According to TASK, interstitial O near the SiO2/Si0.75Ge0.25(001) interface, with the Si0.75Ge0.25 strained to Si (0.1 Å into the Si0.75Ge0.25 from interface 1, 2 Si neighbours at charge 0, 2 Si at charge -2) (remark: one site in one model; a metastable level in HSE06; its rebonding leaves an atom further out short of a bond; the same calculation in HSE06 missed its lab check) has a transition level above valence band of Si0.75Ge0.25 (-1/-2) of 0.66 eV.